DFT results

BaPtZnGa (R3m, rhombohedral), V_Ba^{0}, 32-atom cell
functional: r2SCAN
remark: doubtful
density of states within about 0.4 eV of the Fermi energy: 0.416 states/eV per atom

TiNbCN (P3m1)
functional: PBE
density of states within about 0.4 eV of the Fermi energy: 0.292 states/eV per atom

HfNi5 (F-43m, cubic)
functional: PBEsol
remark: doubtful
density of states within about 0.4 eV of the Fermi energy: 1.073 states/eV per atom

In6TeSe2S3 (Cm, monoclinic), nanosheet, 2 layers
functional: r2SCAN+D3(BJ)
remark: doubtful: it includes the strain energy of another functional's geometry
cleavage energy: 0.25 J/m^2

Fe2CoNi (P4/mmm, tetragonal)
functional: PBE
density of states within about 0.2 eV of the Fermi energy: 1.206 states/eV per atom
Fermi-surface average of vF: 2.321 10⁵ m/s
spin polarization near EF: -74.35 %
largest atomic spin magnetic moment: 2.771 μ_B

TiNbW2Al12 (Fmmm, orthorhombic), Ga_Al (next to 8 Al, 1 Nb, 1 Ti and 2 W), 1 in 24
functional: r2SCAN+SOC
density of states within about 0.4 eV of the Fermi energy: 0.269 states/eV per atom

Si2CGe (R3m), (11-20) surface, 8.4 Å film
functional: r2SCAN
density of states within about 0.2 eV of the Fermi energy: 0.261 states/eV per atom

MnSb, (10-10) thin film, about 10 Å thick, with Bi for the outermost Sb
functional: WC
work function: 4.33 eV

SrCaC2O6 (Pmc2_1, orthorhombic), V_Ca^{0}, 40-atom cell, from the pure elements
functional: RPBE
remark: doubtful: it includes the strain energy of another functional's geometry
ΔEf: 8.57 eV

ordered Al0.5In0.5N (R3m, rhombohedral)
functional: HSE06@PBE
calculated lowest direct band-gap energy E_dir: 1.908 eV
observed: Al0.5In0.5N (alloy, wurtzite, P63mc): optical gap 2.56 eV (film, sputtered on sapphire, degenerate n-type 10^20-10^21 cm-3, Burstein-Moss shifted)

ordered In0.5Ga0.5Te, Ge_Ga in a sheet, 25% Ge
functional: r2SCAN
remark: doubtful
work function: 4.31 eV

BaHgPb (C2/m, monoclinic), (0 0 1)-oriented surface, 12.2 Å film
functional: PET-OMAD-S (machine-learned potential)
surface energy: 0.38 J/m^2